BiSr2I (R-3m) by LDA -> cell volume per atom 37.7 Å3/atom
NaLa2TaO6 (P21/c), -1% biaxial strain in the (001) plane by PET-OMAD-S (machine-learned potential) -> cell volume per atom 14.0 Å3/atom